Computed values

crystal  space group  theory  remark  result  experiment
Ta4K3O12  Im-3m, #229  r²SCAN  the magnetic order is undecided  net magnetic moment μ 0.05 μB per atom  -
hafnon (HfSiO4)  -  G0W0 from r²SCAN  -  theoretical G₀W₀ gap 8.28 eV  HfSiO4 (amorphous): band gap 6.0 eV
Os3MnSc2  P63/mmc, #194  r²SCAN  -  net magnetic moment μ 0.00 μB per atom  -
Tl3AsSe3  R3m, #160  evGW0 from r²SCAN  -  minimum direct band gap (evGW0) 1.40 eV  band gap 1.3 eV